{"formula": "F₂ on amorphous HfO₂ with fluorine at 6.7 per nm²", "case": "coverage 0.84 per nm², intact", "xc": "r2SCAN+rVV10", "remark": "partly dissociated, with a bond stretched by over 18%; one small patch, and a learned potential made the glass; the surface is metastable, as it has a lower form; at best metastable, as a reacted form is lower in r2SCAN+rVV10", "d_min(F_ads-Hf_surf) [Å]": 2.25, "largest adsorption-induced change in F-F bond length [Å]": 0.256}